Simulation summary

| Formula | Symmetry | Case | Functional | Remark | Result |
|---|---|---|---|---|---|
| hexagonal GaN | - | Mn$_{Ga}$–Mg$_{Ga}$ complex, charge +1, spin 1, about Cs symmetry, nucleus: N with 1 Mn at 1.76 Å, 2 Ga at 2.02 Å and 1 Mg at 2.14 Å, 1.76 Å from the atom with the most spin | r2SCAN on HSE06 geometries | the sign means little, as η is near 1 | ¹⁴N NQCC 1.28 MHz |
| bare germanium (001) wafer surface, 2×1 reconstructed | - | reaction AsH2C(CH3)3(g) → AsHC(CH3)3* + H* (dissociative adsorption; AsHC(CH3)3 goes to the Ge atom and H to the Sn atom) at neighbouring atoms of two dimers in one row (bare Ge and bare Sn), in-plane supercell area 2.56 nm² | transition-state theory on HSE06-D3(BJ)//r2SCAN+rVV10 | r2SCAN+rVV10 missed its lab check on barriers | log10[k(300 °C)/s⁻¹], starting from the adsorbed state 5.4; log10[k(400 °C)/s⁻¹], starting from the adsorbed state 6.5; log10[k(500 °C)/s⁻¹], starting from the adsorbed state 7.3 |
| the reaction Ir(CH2CHCH2)3* → Ir(CH2CHCH2)2(CH2CHCH)* + H* on Ir(111) precovered with 7.4 O per nm² | - | 1.61 nm² cell | optB88-vdW//rev-vdW-DF2 | the same calculation in rev-vdW-DF2 missed its lab check on clean surfaces' barriers; the barrier may be too low, as DFT didn't follow the whole path; the clean surface was searched harder than the layer; it binds differently on the clean surface | ΔE$_{TS}$ relative to the clean surface (gas-phase reference for both) 0.66 eV |
| a free-standing (011) film of 8 cation layers cut from polar orthorhombic (Pca21) Hf0.5Zr0.5O2 | - | polar axis c, Hf and Zr in alternate planes, with 1 × (O added as a peroxide) on each face per 37 Å² cell, faces named by its polarization as cut | r2SCAN+rVV10 | not checked against measurements; the film left that phase as it relaxed, and what it became depends on the search | slab energy in excess of the bulk crystal and free O$_2$ at 0 K, divided by the total area of both surfaces 1.688 J/m2; energy measured from the monoclinic (P21/c) bulk and a reservoir of free O$_2$ at 0 K 532.3 meV per cation; vacuum level offset ΔE$_{vac}$ (positive polar face minus negative polar face) 0.01 eV |
| transition state for gas-phase abstraction from RuH$_2$(PF$_3$)$_4$ by atomic hydrogen to give RuH(PF$_3$)$_4$ and H$_2$ | - | on the doublet surface | ωB97X-D3(BJ) | - | length of the Ru-H bond being cleaved 1.65 Å; MBO(Ru–H) for the breaking bond 0.74; forming H–H bond length 1.65 Å; Mayer bond order of the forming H-H bond 0.06 |
| gaseous SiH3(dmae) | - | name: (2-dimethylaminoethoxy)silane | G0W0@ωB97X-D3(BJ)//ωB97X-D3(BJ) | - | electron binding energy of occupied level 1, numbered downward from the highest with degenerate levels taken together 9.1 eV; electron binding energy of occupied level 2, numbered downward from the highest with degenerate levels taken together 10.5 eV; electron binding energy of occupied level 3, numbered downward from the highest with degenerate levels taken together 11.0 eV; electron binding energy of occupied level 4, numbered downward from the highest with degenerate levels taken together 12.0 eV; electron binding energy of occupied level 5, numbered downward from the highest with degenerate levels taken together 12.4 eV; electron binding energy of occupied level 6, numbered downward from the highest with degenerate levels taken together 13.3 eV |
| reaction MoF5(g) + 17/8 Si2H6(g) → MoSi2(s) + 1/4 SiF4(g) + 2 SiF2(g) + 51/8 H2(g) | - | - | CCSD(T) with measured sublimation enthalpies and rev-vdW-DF2's formation energy of the solid | - | Δ$_r$H(298 K) -6.97 eV |
| cubic NiSi$_2$ | Fm$\bar{3}$m, No. 225 | F bound to the Ni vacancy, F coordinated to 2 Si, one Si atom shifted from its own site onto the Ni sublattice, vacancy formation energy included, F referenced to F$_2$ gas and removed Ni to elemental Ni | r2SCAN+rVV10 on rescaled r2SCAN geometries | not checked against measurements | dissolution energy neglecting zero-point vibrations 1.28 eV; solution energy with zero-point vibrational energy (ZPVE) evaluated at the r2SCAN level 1.30 eV |
| Ruddlesden-Popper Sr$_4$Ti$_3$O$_{10}$ with 2 Sr replaced by K and 2 Ti replaced by Ta per 2 formula units | - | lowest-energy arrangement found, stress-free, space group C2, axes of the ideal Ruddlesden-Popper cell with a ≤ b | LDA | the same calculation in PBEsol on the r2SCAN+rVV10 structure missed its lab check; the Ruddlesden-Popper cell can't hold tilts that may lower it | a-axis high-frequency permittivity ε$_∞$ 5.26; high-frequency dielectric constant along b 5.26; ε$_∞$ along c 4.84 |
| β-Si$_3$N$_4$(0001) slab terminated by 6.0 NH$_2$ and 6.0 NH per square nanometer of surface | - | adsorbed product of the step N-SiH(NMe2)2* + N2H4 → N-SiH(NMe2)(NHNH2)* + HNMe2 (earlier: SiH(NMe2)3 binds at N-H and loses NMe2 as HNMe2), 0.67 nm⁻² coverage | r2SCAN on r2SCAN+rVV10 geometries | the product may have lower forms | vacuum level (VL) shift due to the adsorbate, referenced to the adsorbate-free surface 0.20 eV |
| amorphous SiO$_2$ with 4.1 OH/nm² | - | band of the bend of OH bonded to Si (mixed with the motion of the slab's own bonds; the higher in wavenumber of 2 such; one mode per cell) at the reacting site before the step O-H* + SiPh(OMe)3 → O-SiPh(OMe)2* + MeOH, 1.5 nm² per periodic cell | r2SCAN+rVV10 | not checked against measurements; one small patch, and a learned potential made the glass; less sure, as it couples to atoms that were held | IR intensity per cell with the field normal to the surface 79 km/mol |
| amorphous In-Ga-Zn oxide (In:Ga:Zn = 1:3:6) | - | O atom (neighbours Zn at 1.90 Å (which has 4 O), Zn at 1.97 Å (4 O), In at 2.11 Å (6 O)), defect-free, quenched sample 8 | r2SCAN ΔSCF | not checked against measurements; a learned potential made the glass | ΔE$_B$(O 1s) with respect to the pristine-film O average -1.02 eV |
| Mo2C | Pbcn | Li migration by the interstitial mechanism, axes a < c < b | r2SCAN | - | QTAIM charge of Li in the ground-state configuration 0.76 e; m_Li, lowest-energy state 0 μB; ΔV$_{rel}$ (ground state) 7.5 Å³; d$_{min}$(Li-C) in the lowest-energy configuration 2.24 Å; d$_{min}$(Li-Mo) in the lowest-energy configuration 2.28 Å |
| TiSi2 | Cmcm | interstitial Au | RPBE on r2SCAN geometries | not checked against measurements | heat of solution of Au from bulk gold 3.75 eV |
| amorphous In-Ga-Zn oxide (In:Ga:Zn = 1:3:2) | - | O atom (bonded to 1 In, 2 Ga and 1 Zn; 3.83 Å from the defect) at an O vacancy with one H 3.9 Å away (charge -1; as H on metal; the missing O was bonded to 1 Ga and 3 Zn; the metals nearest to the vacant site are Ga at 1.6 Å, Zn at 1.6 Å, Ga at 2.0 Å, Ga at 3.2 Å and Ga at 3.3 Å) | r2SCAN | such values missed their lab check; a learned potential made the glass; it may ionize in a larger cell; metals trap two of the electrons, and in HSE06 such forms are almost never as stable as charge +1 | ¹⁷O C_Q 3.67 MHz; asymmetry parameter of the nuclear quadrupole interaction 0.85 |
| trigonal V$_2$N | P$\bar{3}$1m, No. 162 | Ti impurity, chemical potentials bounded by the elemental phases or spontaneous vacancy formation, competing compounds not considered | optB86b-vdW on r2SCAN geometries | the same calculation in r2SCAN missed its lab check; this route is in doubt | equilibrium activation energy for diffusion by the V vacancy mechanism, relative to its most stable site (V-rich limit) 5.41 eV; equilibrium activation energy for diffusion by the V vacancy mechanism, relative to its most stable site (N-rich limit) 3.76 eV |
| gaseous SiF3(NMe2) | - | name: (dimethylamino)trifluorosilane | G0W0@ωB97X-D3(BJ)//ωB97X-D3(BJ) | - | electron binding energy of occupied level 7, numbered downward from the highest with degenerate levels taken together 16.2 eV; electron binding energy of occupied level 8, numbered downward from the highest with degenerate levels taken together 16.4 eV; electron binding energy of occupied level 9, numbered downward from the highest with degenerate levels taken together 16.5 eV; electron binding energy of occupied level 10, numbered downward from the highest with degenerate levels taken together 16.5 eV; electron binding energy of occupied level 11, numbered downward from the highest with degenerate levels taken together 17.8 eV; electron binding energy of occupied level 12, numbered downward from the highest with degenerate levels taken together 18.1 eV |
| the aqueous cleavage of the Ga-O bond of [Ga(OH)3-OSi(OH)3]⁻ (a cluster model of a silicate of Ga) by HF2⁻ | - | 3 further explicit waters, etchant at 1 mol/L, a path on which the metal first binds the new group | LC-ωPBE-D3(BJ)/SMD//B3LYP-D4 | this method missed its lab check; continuum solvation is poor at so high a charge; includes the metal's uptake of water; the metal may hold too few waters; forms with a further bridge, which can be much lower, were left out | Gibbs free energy change from the separated reactants to the product complex at 25 °C 9.5 kJ mol⁻¹ |
| monoclinic ZrO$_2$ | - | Ta$_{Zr}$–Cl$_{O}$ complex, charge +1, spin 1/2, on the O site with 3 Zr at a mean 2.09 Å, about C1 symmetry, nucleus: Zr with 7 O at 2.04 to 2.25 Å, 3.34 Å from the atom with the most spin | DD-PBE0 on HSE06 geometries | hardly checked against measurements for such a metal; the isotropic part lacks core polarization | ⁹¹Zr dipolar hyperfine term T (A∥ = a$_{iso}$ + 2T) 0.53 MHz |
| amorphous In-Ga-Zn oxide (In:Ga:Zn = 10:1:1) | - | O atom (bonded to 3 In; 3.56 Å from the defect) at an O vacancy with one H 3.6 Å away (charge -1; as H on metal; the missing O was bonded to 3 In and 1 Zn; the metals nearest to the vacant site are In at 1.7 Å, In at 2.0 Å, In at 2.3 Å, In at 3.5 Å and In at 3.9 Å) | HSE06 on r2SCAN geometries | such values missed their lab check; a learned potential made the glass; it may ionize in a larger cell; metals trap two of the electrons, and in HSE06 such forms are almost never as stable as charge +1 | ¹⁷O C_Q -5.31 MHz |
| pristine Cu$_2$O(111) | - | C atom (in C2H6Ga; bonded to 3 H and Ga; one of 2 alike) of reacted GaMe3 (split into C2H6Ga (on O) and CH3O (with O from the slab, with no bond to the surface)), 0.81 nm⁻² coverage | PBEsol ΔSCF on r2SCAN+rVV10 geometries | not checked against measurements; another termination may be more stable; the surface is metastable, as it has a lower form; includes a rearrangement of the slab; other products may be lower | C 1s XPS chemical shift vs. gas-phase Ga(CH3)3 (C bonded to 3 H and Ga) -0.90 eV |
| cubic Y$_2$O$_3$ | Ia$\bar{3}$, No. 206 | bixbyite, tensile strain along [100] with the remaining stresses zero | r2SCAN | - | volume strain ε$_V$ in tension at ε = 1% 0.3 %; volume strain ε$_V$ in tension at ε = 2.5% 0.8 %; volume strain ε$_V$ in tension at ε = 5% 1.8 %; volume strain ε$_V$ in tension at ε = 7.5% 2.7 %; volume strain ε$_V$ in tension at ε = 10% 3.7 %; volume strain ε$_V$ in tension at ε = 12.5% 4.9 % |
| pristine AlN(10$\bar{1}$0) | - | surface Al atom (bonded to 3 N, and to O of the adsorbate; 0.1 Å above the adsorbate-free surface's top heavy atom) beside intact adsorbed hexafluoroacetylacetone (enol), 1.08 nm⁻² coverage | PBEsol ΔSCF on r2SCAN+rVV10 geometries | its lab check passed, but had no case like this; its calibration, in a metal, may not carry over; at best metastable, as a reacted form is lower | Al 2p3/2 binding energy (referenced to the vacuum level of the adsorbate-free surface, calibrated to one measured line) 78.48 eV |
| cubic Sc$_2$O$_3$ | - | V$_{O}$–F$_{O}$ complex, charge -3, atom: F with 4 Sc at 2.15 to 2.53 Å and 5 O at 2.69 to 2.78 Å, part of the defect | r2SCAN | leaves out electrons in basins with no nucleus | ground-state Bader charge of F -0.85 e |